First-principles data

DFT (r2SCAN) predicts that SrH$_2$F$_4$ in Fddd, No. 70 has a harmonic mean of the directional hole effective masses of 5.567 m0, a Voigt–Reuss–Hill shear modulus of 15.73 GPa, a VRH Young's modulus of 42.65 GPa, a Poisson's ratio (Voigt–Reuss–Hill average) of 0.355 and an isotropic aggregate V$_P$ of 4.680 km s⁻¹.
PET-OMat-S (machine-learned potential) predicts that PdLi$_6$ in R$\bar{3}$m, No. 166 (remark: without LO-TO splitting) has a highest optical phonon frequency at Γ of 385 1/cm.
PET-OMat-S (machine-learned potential) predicts that Be$_4$FeSi in F$\bar{4}$3m, No. 216 has a mean atomic volume of 8.4 Å3/atom.
HSE06+D3(BJ) predicts that C$_5$H$_{10}$N$_2$O$_5$ in C2/c, No. 15 (at 0.5 gigapascals) has an electron effective mass m* of 6.30 m0.
DFT (r2SCAN) predicts that Ga$_2$Al$_3$BAs$_6$ in Cm, No. 8 (ε$_{biax}$ = +1.2% in the (010) plane) has a cell parameter a of 20.56 Å, a b-axis length of 3.884 Å, a c-axis length of 6.883 Å, a ρ of 4.355 g/cc, a nearest-neighbor distance averaged over all atoms of 2.345 Å and a shortest As nearest-neighbour distance of 2.139 Å.
DFT-PBEsol predicts that ZnTaNi2 in P4/mmm (remark: doubtful) has an average electron speed at the Fermi level of 4.118 10⁵ m/s.
DFT (r2SCAN) predicts that B$_2$GaAl$_2$N$_5$ in I$\bar{4}$m2, No. 119 has an electron effective mass m* of 0.42 m0.
rigid-ion Morse (force field) predicts that Sr$_3$ZrTi$_2$O$_9$ in P$\bar{3}$m1, No. 164 has a B$_0$ of 170 GPa.
revTPSS predicts that GaAl$_4$AsSb$_4$ in Imm2, No. 44 (at 3 gigapascals) has a harmonic mean of the directional hole effective masses of 0.190 m0.
DFT-PBEsol predicts that In6N2P3As in Cm has a formation energy from the elements of -0.04 eV atom⁻¹.
hybrid DFT (HSE06) predicts that SnO2 in Pbca (remark: doubtful: it includes the strain energy of another functional's geometry) has a formation energy from the elements of -1.68 eV atom⁻¹. In the lab, SnO2 (cassiterite, P42/mnm) shows a formation enthalpy of -580.74 kJ/mol (298 K).
MS1 predicts that CsScMnCl$_6$ in P312, No. 149 (at the lattice parameters of CsScMnBr$_6$) has a highest spin moment of any atom of 4.594 μ_B.